Computed values

| Formula | Space group | Theory | Remark | GaAl₂BP₄–InAl₂BP₄ mixing energy (Pm endmembers as reference) [meV/atom] |
|---|---|---|---|---|
| InGaAl4B2P8 | Pm | GGA-PBEsol | doubtful: it includes the strain energy of another functional's geometry | -10.66 |